DFT results

Ni(VO)2(PO4)2 [P21/c] was studied in r2SCAN+U and HSE06, where its ε(0) equals 8.6.
LuBiO3 [Pnma] was studied in r²SCAN, where its ΔH_f equals -2.54 eV atom⁻¹.
Within HSE06 with spin–orbit coupling, electrons in Ba4Zr3O10 [I4/mmm] is found to have a Seebeck coefficient at 300 K and a carrier concentration of 1e+18 cm⁻³ of -469 uV/K, a Seebeck coefficient at 300 K and a carrier concentration of 1e+19 cm⁻³ of -273 uV/K, a Seebeck coefficient at 300 K and a carrier concentration of 1e+20 cm⁻³ of -103 uV/K and a Seebeck coefficient at 300 K and a carrier concentration of 1e+21 cm⁻³ of -42 uV/K.
The Ge(3d5/2) photoemission peak of stannite CdCu2GeTe4 was studied in HSE, where its core-level-to-VBM binding energy difference equals 29.66 eV.